DFT results

At the DFT (r2SCAN) level, a (110)-oriented FeCrVSi surface (space group F-43m) (4.0 Å film) (remark: doubtful) shows a D(E) averaged from about 0.2 eV below to about 0.2 eV above EF of 0.335 states/eV per atom, a spin polarisation of the electronic states near the Fermi level of 35.98 % and a largest local spin magnetic moment μ_spin of 3.089 Bohr magnetons.
At the vdW-DF2 level, a slab model of the (0001) surface of Zn2Co3Ge2 (about 13 Å thick (on the ordered crystal's own axes)) shows a D(E) averaged from about 0.2 eV below to about 0.2 eV above EF of 0.598 states/eV per atom.
According to hybrid DFT (HSE06), a (001)-oriented In5Ir2 surface (space group C2/c) (11.4 Å film) has a D(E) averaged from about 0.2 eV below to about 0.2 eV above EF of 0.286 states/eV per atom.
At the DFT (r2SCAN) level, the (110) surface of Sc2Cu2Sn (space group Cmmm) (15.8 Å film) shows a D(E) averaged from about 0.2 eV below to about 0.2 eV above EF of 0.731 states/eV per atom.